We ran rev-vdW-DF2 on inward migration of F at the Si-terminated t-MoSi2(112) surface (most weakly bound atom of a 9.7 atoms/nm² F adlayer (8 per cell), the rest remaining adsorbed, from its most stable subsurface site within 2.15 Å of the surface to its most stable site at a depth of 2.15–4.3 Å) (remark: not checked against measurements; a whole plane shifted sideways, so it may depend on the slab's size; a lower route may have been missed) and found that its energy barrier for the entire pathway, neglecting zero-point vibrational energy is 1.23 eV, its ΔE_ZPE (transition state minus initial state) is -0.01 eV and its kinetic prefactor (300 °C) is 4.9e+12 s⁻¹.
When inward diffusion of O at the Ru(0001) surface (the most weakly bound atom of an adsorbed layer of 15.7 O atoms/nm² (9 per cell), with the others left on the surface, from its most stable site up to 2.15 Å deep to that 2.15 to 4.3 Å deep) is calculated with RPBE on rescaled rev-vdW-DF2 geometries (remark: not checked against measurements), the energy barrier for the entire pathway, neglecting zero-point vibrational energy is 1.54 eV.
We ran rev-vdW-DF2 on inward diffusion of H at the Al-terminated θ-CuAl2(001) surface (1.4 H atoms/nm², from its most stable site up to 2.15 Å deep to that 2.15 to 5 Å deep) (remark: not checked against measurements) and found that its energy barrier for the entire pathway, neglecting zero-point vibrational energy is 0.24 eV, its ΔE_ZPE (transition state minus initial state) is -0.04 eV and its kinetic prefactor (300 °C) is 1.2e+13 s⁻¹.
We ran HSE06-D3(BJ)//r2SCAN+rVV10 on the etch step (*O)3SiF + HF(g) + NH3(g) → (*O)2SiF2 + *OH + NH3(g) (HF breaking the Si-O back bond, with NH3 as the proton's relay) on α-cristobalite SiO2(101) surface with 4.9 NH2 groups per nm² (computational cell spanning 1.63 nm² in the surface plane) (remark: r2SCAN+rVV10 missed its lab check on barriers; a better way to the gas may need less; the surface is metastable, as it has a lower form) and found that its overall barrier height (greatest energy of any state above any preceding one, desorption steps included) is 1.32 eV.
When the reaction N-H* + Ni(iPr-amd)2 → N-Ni(iPr-amd)* + HiPr-amd (first ligand exchange; iPr-amd = N,N'-diisopropylacetamidinato) on (0001) surface of β-Si3N4 covered by 6.0 NH2 and 6.0 NH per nm² (cell cross-section 1.50 nm² parallel to the surface) is calculated with HSE06-D3(BJ)//r2SCAN+rVV10 (remark: r2SCAN+rVV10 missed its lab check on barriers; a higher saddle may lie on the way; a spin crossing wasn't calculated; the path ends above the lowest product, and the step's own rise may be far lower), the overall kinetic barrier for reaction and desorption (largest cumulative climb between any state and a later one) is 1.65 eV.
We ran RPBE on rescaled rev-vdW-DF2 geometries on inward diffusion of F at the Si-terminated tetragonal WSi2(112) surface (the most weakly bound atom of an adsorbed layer of 4.8 F atoms/nm² (4 per cell), with the others left on the surface, from its most stable site on the surface to that up to 2.15 Å deep) (remark: not checked against measurements; the saddle leads to a state with another adatom moved) and found that its energy barrier for the entire pathway, neglecting zero-point vibrational energy is 5.29 eV.
When the reaction C2H5* + H* → C2H6(g) (recombinative desorption) at two neighbouring top atoms (N-C2H5 and N-H) on H-terminated InN(000-1) apart from the reaction site (H on 3 of every 4 surface atoms, 1.30 nm² slab cell) is calculated with rev-vdW-DF2//r2SCAN+rVV10 (remark: r2SCAN+rVV10 missed its lab check on barriers; a spin crossing wasn't calculated), the overall kinetic barrier for reaction and desorption (largest cumulative climb between any state and a later one) is 3.85 eV.
We ran r2SCAN+rVV10 on the ligand transfer F* + SiCl4 → Cl* + SiFCl3, which hands Cl to a top Zn atom (originally bonded to 5 F) on ZnF2(110) (simulation cell with a 1.65 nm² cross-section parallel to the surface) (remark: this method missed its lab check on barriers; a more strongly bound state lies off this path) and found that its overall barrier height with desorption, max(Ej − Ei) for state j after state i is 0.66 eV.
When the reaction O-H* + TiCl4 → O-TiCl3* + HCl (first ligand exchange) on hydroxylated (0001) slab of hexagonal La2O3 bearing 10.0 OH per square nanometer of surface (cell cross-section 1.20 nm² parallel to the surface) is calculated with r2SCAN+rVV10 (remark: this method missed its lab check on barriers; other bonds change too; the path ends above the lowest product, and the step's own rise may be far lower; the products lie above the transition state; the saddle covers only part of the step), the overall kinetic barrier for reaction and desorption (largest cumulative climb between any state and a later one) is 2.09 eV.
When the ligand transfer Cl* + Sn(acac)2 → acac* + SnCl(acac), which hands acac to a top Mg atom (originally bonded to 5 Cl) on MgCl2(10-14) (simulation cell with a 1.56 nm² cross-section parallel to the surface) is calculated with HSE06-D3(BJ)//r2SCAN+rVV10 (remark: r2SCAN+rVV10 missed its lab check on barriers; a lower path may exist; a more strongly bound state lies off this path), the overall barrier height with desorption, max(Ej − Ei) for state j after state i is 1.13 eV.
When the etch step *In + *PH2 + HF(g) → *In-F + PH3(g) (HF turning PH2 into PH3; once the site has reacted with 2 HF) on bare InP(110) slab (computational cell spanning 1.47 nm² in the surface plane) is calculated with RPBE//r2SCAN+rVV10 (remark: not checked against measurements; a better way to the gas may need less; a higher saddle may lie on the way; the saddle covers only a later part of the step), the overall barrier height (greatest energy of any state above any preceding one, desorption steps included) is 0.59 eV.
We ran RPBE on rescaled rev-vdW-DF2 geometries on H in-diffusion at Si/Ti-terminated Ti5Si3(0001) (2.1 hydrogen atoms nm⁻², surface to subsurface (depth ≤ 2.15 Å), most stable site in each region) (remark: not checked against measurements) and found that its energy barrier for the entire pathway, neglecting zero-point vibrational energy is 0.84 eV.
When N diffusion into the Al-terminated NiAl(100) surface (1.5 nitrogen atoms nm⁻², surface to subsurface (depth ≤ 2.15 Å), most stable site in each region) is calculated with RPBE on rescaled rev-vdW-DF2 geometries (remark: not checked against measurements), the energy barrier for the entire pathway, neglecting zero-point vibrational energy is 2.33 eV.
When the ligand transfer F* + AlH(CH3)2 → H* + AlF(CH3)2, which hands H to a top Ga atom (originally bonded to 3 F and 2 O) on fluorinated β-Ga2O3(010), with 11.6 F per nm² (1.37 nm² cell) is calculated with r2SCAN+rVV10 (remark: this method missed its lab check on barriers; a lower path may exist; a more strongly bound state lies off this path; the surface is metastable, as it has a lower form), the overall barrier height with desorption, max(Ej − Ei) for state j after state i is 1.80 eV.
We ran rev-vdW-DF2//r2SCAN+rVV10 on the ligand transfer F* + Sn(acac)2 → acac* + SnF(acac), which hands acac to a top Y atom (originally bonded to 8 F) on YF3(010) (1.66 nm² cell) (remark: r2SCAN+rVV10 missed its lab check on barriers; a lower path may exist; a more strongly bound state lies off this path) and found that its overall barrier height with desorption, max(Ej − Ei) for state j after state i is 1.11 eV.
We ran r2SCAN+rVV10 on the ligand transfer F* + Hacac → acac* + HF, which hands acac to a top Sc atom (originally bonded to 6 F) on six-coordinated surface site of ScF3(100) (simulation cell with a 1.62 nm² cross-section parallel to the surface) (remark: this method missed its lab check on barriers; a higher saddle may lie on the way; a lower path may exist; a more strongly bound state lies off this path; the barrier may be largely the molecule's release from another site; the saddle covers only part of the step) and found that its overall barrier height with desorption, max(Ej − Ei) for state j after state i is 1.03 eV.
We ran r2SCAN+rVV10 on rescaled rev-vdW-DF2 geometries on near-surface C migration away from the bulk at stepped Rh(211) (1.4 C atoms/nm², from the lowest-energy site at a depth of 2.15–4.3 Å to the lowest-energy site within 2.15 Å below the surface) (remark: the same calculation in rev-vdW-DF2 missed its lab check; the slab may have a lower magnetic state) and found that its energy barrier for the entire pathway, neglecting zero-point vibrational energy is 1.62 eV.
When outward migration of fluorine at the Si/Ti-terminated (210) surface of TiSi (axes b < c < a, the most weakly bound atom of an adsorbed layer of 5.1 F atoms/nm² (5 per cell), with the others left on the surface, from its most stable site 2.15 to 4.3 Å deep to that up to 2.15 Å deep) is calculated with BEEF-vdW on rescaled rev-vdW-DF2 geometries (remark: not checked against measurements), the energy barrier for the entire pathway, neglecting zero-point vibrational energy is 0.87 eV.
We ran RPBE on rescaled rev-vdW-DF2 geometries on inward diffusion of C at the ferromagnetic Co(0001) surface (2.1 C atoms/nm², from its most stable site on the surface to that up to 2.15 Å deep) (remark: the same calculation in rev-vdW-DF2 missed its lab check) and found that its energy barrier for the entire pathway, neglecting zero-point vibrational energy is 1.06 eV.
When F in-diffusion at Al/Ir-terminated IrAl(110) (θ_F = 5.9 nm⁻² (3 atoms/cell), least-bound adatom, IS: lowest on-surface minimum, FS: lowest subsurface minimum at depth ≤ 2.15 Å, rest of the adlayer still adsorbed) is calculated with r2SCAN+rVV10 on rescaled rev-vdW-DF2 geometries (remark: not checked against measurements; a whole plane shifted sideways, so it may depend on the slab's size; the saddle leads to a state with another adatom moved), the energy barrier for the entire pathway, neglecting zero-point vibrational energy is 5.28 eV.
We ran HSE06-D3(BJ)//r2SCAN+rVV10 on the ligand transfer F* + Si(CH3)4 → CH3* + SiF(CH3)3, which hands CH3 to a top Al atom (originally bonded to 5 F) on α-AlF3(11-20) (1.39 nm² cell) (remark: r2SCAN+rVV10 missed its lab check on barriers; a more strongly bound state lies off this path) and found that its overall barrier height with desorption, max(Ej − Ei) for state j after state i is 1.17 eV.
When the reaction OH* + phenol → OPh* + H2O (surface group's replacement) on hexagonal wurtzite ZnO(0001) surface hydroxylated with 5.6 bridge-bonded OH per nm² (cell cross-section 1.08 nm² parallel to the surface) is calculated with RPBE//r2SCAN+rVV10 (remark: not checked against measurements; no saddle was found; the barrier from the intact adsorbed state is unknown; the polar slab has an unscreened field; the product isn't quite the equation's), the overall kinetic barrier for reaction and desorption (largest cumulative climb between any state and a later one) is 0.76 eV.
When inward migration of oxygen at the stepped (211) surface of iridium (most weakly bound atom of a 5.5 atoms/nm² O adlayer (4 per cell), the rest remaining adsorbed, from its most stable subsurface site within 2.15 Å of the surface to its most stable site at a depth of 2.15–4.3 Å) is calculated with BEEF-vdW on rescaled rev-vdW-DF2 geometries (remark: not checked against measurements), the energy barrier for the entire pathway, neglecting zero-point vibrational energy is 3.16 eV.
We ran rev-vdW-DF2//r2SCAN+rVV10 on the ligand transfer F* + SiI4 → I* + SiFI3, which hands I to a top Hf atom (originally bonded to 6 F) on HfF4(100) (1.52 nm² cell) (remark: r2SCAN+rVV10 missed its lab check on barriers; the product has a lower form) and found that its overall barrier height with desorption, max(Ej − Ei) for state j after state i is 0.99 eV.